DFT results

crystal; space group; method; result
Pt2PTe2; P63/mmc; r²SCAN+rVV10; "E_exf 26.8 meV Å⁻²; exfoliation energy E_exf 70 meV atom⁻¹; single-layer electronic density of states at the Fermi energy 0.49 per eV per atom; monolayer work function 4.44 eV; layer thickness between outermost atomic planes 5.68 Å"
triclinic Np3O8F2; P-1; r²SCAN+rVV10; "E_exf 16.3 meV Å⁻²; exfoliation energy E_exf 45 meV atom⁻¹; monolayer ionization energy 7.72 eV"
monoclinic InSe2; C2/m; r²SCAN+rVV10; "E_exf 17.8 meV Å⁻²; exfoliation energy E_exf 42 meV atom⁻¹; monolayer ionization energy 5.90 eV; single-layer electron affinity 5.02 eV"
CaZrCl6; C2/m; r²SCAN+rVV10; "E_exf 11.8 meV Å⁻²; exfoliation energy E_exf 59 meV atom⁻¹; monolayer ionization energy 8.18 eV; single-layer electron affinity 4.37 eV; layer thickness between outermost atomic planes 3.48 Å"
monoclinic WB2O6; C2/m; r²SCAN+rVV10; "E_exf 14.6 meV Å⁻²; exfoliation energy E_exf 35 meV atom⁻¹; interlayer binding energy for an energetically more favourable stacking 17.5 meV Å⁻²; monolayer ionization energy 7.34 eV"
monoclinic Al2GaBiS6; C2/c; r²SCAN+rVV10; "E_exf 15.1 meV Å⁻²; exfoliation energy E_exf 63 meV atom⁻¹; monolayer ionization energy 6.43 eV"
GaS; P-6m2; r²SCAN+rVV10; "E_exf 15.4 meV Å⁻²; exfoliation energy E_exf 43 meV atom⁻¹; monolayer ionization energy 6.49 eV; single-layer electron affinity 3.69 eV"
orthorhombic PdRhSr6; Amm2; r²SCAN+rVV10; "E_exf 48.8 meV Å⁻²; exfoliation energy E_exf 265 meV atom⁻¹; single-layer electronic density of states at the Fermi energy 0.55 per eV per atom; monolayer work function 2.81 eV; layer thickness between outermost atomic planes 4.48 Å"
monoclinic Sn2GeF8; C2/m; r²SCAN+rVV10; "E_exf 12.6 meV Å⁻²; exfoliation energy E_exf 38 meV atom⁻¹; monolayer ionization energy 6.85 eV; single-layer electron affinity 2.29 eV"
hexagonal molybdenum ditelluride; P-6m2; r²SCAN+rVV10; "E_exf 20.8 meV Å⁻²; exfoliation energy E_exf 76 meV atom⁻¹; interlayer binding energy for an energetically more favourable stacking 22.5 meV Å⁻²; monolayer ionization energy 5.08 eV"
hexagonal nickel dioxide; P63/mmc; r²SCAN+U+rVV10; "E_exf 14.4 meV Å⁻²; exfoliation energy E_exf 32 meV atom⁻¹; interlayer binding energy for an energetically more favourable stacking 22.6 meV Å⁻²; monolayer ionization energy 9.15 eV"
SiSe2; P21/c; r²SCAN+rVV10; "E_exf 11.4 meV Å⁻²; exfoliation energy E_exf 54 meV atom⁻¹; monolayer ionization energy 6.05 eV; single-layer electron affinity 3.30 eV; layer thickness between outermost atomic planes 3.76 Å"
HfVSe4; C2/m; r²SCAN+rVV10; "E_exf 20.8 meV Å⁻²; exfoliation energy E_exf 78 meV atom⁻¹; interlayer binding energy for an energetically more favourable stacking 21.4 meV Å⁻²; single-layer electronic density of states at the Fermi energy 0.22 per eV per atom; monolayer work function 5.79 eV"
BaCaBiI; R-3m; r²SCAN+rVV10; "E_exf 12.2 meV Å⁻²; exfoliation energy E_exf 37 meV atom⁻¹; monolayer ionization energy 5.51 eV"
rhombohedral zirconium dibromide; R3m; r²SCAN+rVV10; "E_exf 17.1 meV Å⁻²; exfoliation energy E_exf 62 meV atom⁻¹; monolayer ionization energy 3.87 eV; single-layer electron affinity 2.84 eV"
tetragonal CrCu2Te4; P-42m; r²SCAN+rVV10; "E_exf 28.7 meV Å⁻²; exfoliation energy E_exf 130 meV atom⁻¹; single-layer electronic density of states at the Fermi energy 0.44 per eV per atom; monolayer work function 4.92 eV; layer thickness between outermost atomic planes 3.12 Å"
FePdBr6; C2/m; r²SCAN+U+rVV10; "E_exf 18.4 meV Å⁻²; exfoliation energy E_exf 88 meV atom⁻¹; monolayer ionization energy 6.31 eV; single-layer electron affinity 5.98 eV"
monoclinic InTeI; P21/c; r²SCAN+rVV10; "E_exf 12.9 meV Å⁻²; exfoliation energy E_exf 70 meV atom⁻¹; monolayer ionization energy 6.38 eV"
MnNb2S6; C2/m; r²SCAN+rVV10; "E_exf 21.5 meV Å⁻²; exfoliation energy E_exf 70 meV atom⁻¹; monolayer ionization energy 5.94 eV; single-layer electron affinity 5.75 eV"
monoclinic PtTa2Se7; C2/m; r²SCAN+rVV10; "E_exf 22.4 meV Å⁻²; exfoliation energy E_exf 75 meV atom⁻¹; monolayer work function 5.24 eV; layer thickness between outermost atomic planes 5.89 Å; repeat distance per layer in the bulk 6.71 Å"
PdGeO4; C2/m; r²SCAN+rVV10; "E_exf 23.0 meV Å⁻²; exfoliation energy E_exf 58 meV atom⁻¹; monolayer ionization energy 8.43 eV; single-layer electron affinity 6.57 eV"
ThP2O6F2; P-3m1; r²SCAN+rVV10; "E_exf 18.6 meV Å⁻²; exfoliation energy E_exf 51 meV atom⁻¹; monolayer ionization energy 8.30 eV; single-layer electron affinity 2.41 eV"
monoclinic GaSbTe3; P21/m; r²SCAN+rVV10; "E_exf 16.3 meV Å⁻²; exfoliation energy E_exf 48 meV atom⁻¹; interlayer binding energy for an energetically more favourable stacking 16.8 meV Å⁻²"
trigonal Bi2Se; P-3m1; r²SCAN+rVV10; "E_exf 35.6 meV Å⁻²; exfoliation energy E_exf 46 meV atom⁻¹; single-layer electronic density of states at the Fermi energy 0.43 per eV per atom; monolayer work function 4.57 eV; layer thickness between outermost atomic planes 21.87 Å"
W4PCl11; P1; r²SCAN+U+rVV10; "E_exf 11.8 meV Å⁻²; exfoliation energy E_exf 46 meV atom⁻¹; vacuum level shift ΔE_vac across the layer 0.01 eV; layer thickness between outermost atomic planes 5.31 Å"
orthorhombic WTaTe4; Pmn21; r²SCAN+rVV10; "E_exf 23.6 meV Å⁻²; exfoliation energy E_exf 90 meV atom⁻¹; exfoliation energy without layer relaxation 28.7 meV Å⁻²; single-layer electronic density of states at the Fermi energy 0.24 per eV per atom; vacuum level shift ΔE_vac across the layer 0.01 eV"
monoclinic CuRh2Ba6; C2/m; r²SCAN+rVV10; "E_exf 29.9 meV Å⁻²; exfoliation energy E_exf 176 meV atom⁻¹; single-layer electronic density of states at the Fermi energy 0.55 per eV per atom; monolayer work function 2.18 eV; layer thickness between outermost atomic planes 3.38 Å"
monoclinic FeCH3PO3·H2O; P21; r²SCAN+rVV10; "E_exf 9.8 meV Å⁻²; exfoliation energy E_exf 11 meV atom⁻¹; monolayer ionization energy 3.02 eV; single-layer electron affinity 1.64 eV"
YFeF6; C2/m; r²SCAN+U+rVV10; "E_exf 23.6 meV Å⁻²; exfoliation energy E_exf 78 meV atom⁻¹; monolayer ionization energy 9.38 eV; single-layer electron affinity 5.40 eV"
tetragonal CrCoS2; P-4m2; r²SCAN+rVV10; "E_exf 21.5 meV Å⁻²; exfoliation energy E_exf 76 meV atom⁻¹; single-layer electronic density of states at the Fermi energy 0.23 per eV per atom; energy overlap between the valence and conduction bands of a single layer 0.50 eV"
monoclinic MoNb2Te6; C2/m; r²SCAN+rVV10; "E_exf 22.9 meV Å⁻²; exfoliation energy E_exf 88 meV atom⁻¹; interlayer binding energy for an energetically more favourable stacking 24.3 meV Å⁻²; single-layer electronic density of states at the Fermi energy 0.31 per eV per atom; monolayer work function 4.94 eV"
PtSnS4; P2/m; r²SCAN+rVV10; "E_exf 19.0 meV Å⁻²; exfoliation energy E_exf 71 meV atom⁻¹; interlayer binding energy for an energetically more favourable stacking 20.0 meV Å⁻²"